Calculated properties

compound	symmetry	case	theory	result
Al₂InGaO₆	R3	Mo_Al defect (site 2 of 2), 1-in-8 replacement	r2SCAN+rVV10	net magnetic moment of the simulation cell (spin only) 3 μB; maximum site-projected spin moment 1.641 μB
HgZn2Te3	P3m1	(11-20) surface, 4.4 Å film	HSE06@PBE	ionization energy 5.70 eV